GGA-PBE run on RuTiO4 (Cmmm, no. 65), (010) facet, 13.3 Å thick finished: workfunction = 5.9 eV
optB88-vdW run on Bi4O4Cl3Br (Amm2, no. 38), two-dimensional crystal, 1L nanosheet finished: calculated bandgap energy = 2.5 eV